compound, case, functional, remark, result
single C atom adsorbed on a suspended 2H-WSe₂ monolayer, -, dielectric-dependent range-separated hybrid r2SCAN, the same atoms are lower as another defect; such values missed their lab check, (0/−) charge transition level above the VBM 2.31 eV; (0/−) charge transition level below the CBM 0.26 eV; defect level ε(0/-1) with respect to the vacuum level -3.45 eV
indium monophosphide (InP), "carbon dopant on a phosphorus site, global-minimum configuration found for each charge state", DD-r2SCAN, -, "principal value of the isotropic elastic dipole tensor, P, for q = -1 and E_F = E_VBM (positive = expansive) -9.8 eV"